DFT results

* H-decorated N dangling bond at an Si–N–Si site close to the Si3N4-on-Si(001) interface, 4.4 Å into the a-Si3N4 from interface 1: DFT-r2SCAN (remark: one site in one model; this method missed its lab check) bond length N-H (q = 0) 1.014 Å, nitrogen–hydrogen harmonic stretching wavenumber, charge state 0 3513 cm⁻¹, anharmonic N-H stretch wavenumber, charge state 0 3363 cm⁻¹, harmonic N-D bond-stretching wavenumber, charge state q = 0 2567 cm⁻¹, anharmonic N-D stretch wavenumber at charge state 0 2486 cm⁻¹